Calculated properties

r²SCAN+U+rVV10 gives tetragonal Cs2MnI5 in P4/mmm an intraband plasma frequency of 1.65 eV, a root-mean-square Fermi velocity of 3.70 ×10⁵ m/s, a product of resistivity and mean free path of 73.2 ×10⁻¹⁶ Ω m², a ħω_p,min of 1.40 eV, a largest intraband plasma frequency of 1.76 eV and a ρλ along the most favorable axis of 63.8 ×10⁻¹⁶ Ω m².

DFT (r2SCAN) predicts that monoclinic Zn5Ga12Al2 in C2/m has an intraband plasma frequency of 4.59 eV, a root-mean-square Fermi velocity of 7.14 ×10⁵ m/s, a product of resistivity and mean free path of 17.9 ×10⁻¹⁶ Ω m², a ħω_p,min of 4.48 eV, a largest intraband plasma frequency of 4.67 eV and a ρλ along the most favorable axis of 17.4 ×10⁻¹⁶ Ω m².

DFT (r2SCAN) predicts that orthorhombic Sc6RhGa5 in Cmmm has an intraband plasma frequency of 2.50 eV, a root-mean-square Fermi velocity of 3.31 ×10⁵ m/s, a product of resistivity and mean free path of 29.5 ×10⁻¹⁶ Ω m², a ħω_p,min of 2.25 eV, a largest intraband plasma frequency of 2.67 eV and a ρλ along the most favorable axis of 25.8 ×10⁻¹⁶ Ω m².

DFT (r2SCAN) gives rhombohedral LaMn4S8 in R-3m an intraband plasma frequency of 1.89 eV, a root-mean-square Fermi velocity of 2.40 ×10⁵ m/s, a product of resistivity and mean free path of 35.3 ×10⁻¹⁶ Ω m², a ħω_p,min of 1.10 eV, a largest intraband plasma frequency of 2.18 eV and a ρλ along the most favorable axis of 27.2 ×10⁻¹⁶ Ω m².

DFT (r2SCAN) predicts that orthorhombic Ag5Ga3 in Immm has an intraband plasma frequency of 6.58 eV, a root-mean-square Fermi velocity of 11.6 ×10⁵ m/s, a product of resistivity and mean free path of 13.9 ×10⁻¹⁶ Ω m², a ħω_p,min of 5.63 eV, a largest intraband plasma frequency of 7.52 eV and a ρλ along the most favorable axis of 11.7 ×10⁻¹⁶ Ω m².

DFT (r2SCAN) gives tetragonal Cs2KAg2F7 in I4/mmm an intraband plasma frequency of 2.27 eV, a root-mean-square Fermi velocity of 4.14 ×10⁵ m/s, a product of resistivity and mean free path of 40.2 ×10⁻¹⁶ Ω m², a ħω_p,min of 0.05 eV, a largest intraband plasma frequency of 2.78 eV and a ρλ along the most favorable axis of 26.8 ×10⁻¹⁶ Ω m².

DFT (r2SCAN) gives hexagonal Ag5Sb in P-62m an intraband plasma frequency of 5.83 eV, a root-mean-square Fermi velocity of 8.59 ×10⁵ m/s, a product of resistivity and mean free path of 13.2 ×10⁻¹⁶ Ω m², a ħω_p,min of 5.48 eV, a largest intraband plasma frequency of 6.48 eV and a ρλ along the most favorable axis of 11.3 ×10⁻¹⁶ Ω m².

DFT (r2SCAN) gives orthorhombic MgPd14Ag in Amm2 an intraband plasma frequency of 4.68 eV, a root-mean-square Fermi velocity of 3.54 ×10⁵ m/s, a product of resistivity and mean free path of 9.80 ×10⁻¹⁶ Ω m², a ħω_p,min of 3.90 eV, a largest intraband plasma frequency of 5.20 eV and a ρλ along the most favorable axis of 8.11 ×10⁻¹⁶ Ω m².

DFT (r2SCAN) predicts that orthorhombic BaSrAgIn in Amm2 has an intraband plasma frequency of 3.23 eV, a root-mean-square Fermi velocity of 4.32 ×10⁵ m/s, a product of resistivity and mean free path of 21.6 ×10⁻¹⁶ Ω m², a ħω_p,min of 2.29 eV, a largest intraband plasma frequency of 3.79 eV and a ρλ along the most favorable axis of 15.1 ×10⁻¹⁶ Ω m².

DFT (r2SCAN) gives orthorhombic Mg2MnRhAs2 in Ibam an intraband plasma frequency of 1.70 eV, a root-mean-square Fermi velocity of 1.84 ×10⁵ m/s, a product of resistivity and mean free path of 34.0 ×10⁻¹⁶ Ω m², a ħω_p,min of 1.53 eV, a largest intraband plasma frequency of 1.84 eV and a ρλ along the most favorable axis of 29.8 ×10⁻¹⁶ Ω m².

DFT (r2SCAN) gives orthorhombic ScCuAl2 in Cmcm an intraband plasma frequency of 3.29 eV, a root-mean-square Fermi velocity of 3.83 ×10⁵ m/s, a product of resistivity and mean free path of 20.1 ×10⁻¹⁶ Ω m², a ħω_p,min of 2.82 eV, a largest intraband plasma frequency of 3.72 eV and a ρλ along the most favorable axis of 15.4 ×10⁻¹⁶ Ω m².

DFT (r2SCAN) gives YWFe6Co5 in Imm2 an intraband plasma frequency of 1.96 eV, a root-mean-square Fermi velocity of 1.73 ×10⁵ m/s, a product of resistivity and mean free path of 26.4 ×10⁻¹⁶ Ω m², a ħω_p,min of 1.70 eV, a largest intraband plasma frequency of 2.19 eV and a ρλ along the most favorable axis of 21.7 ×10⁻¹⁶ Ω m².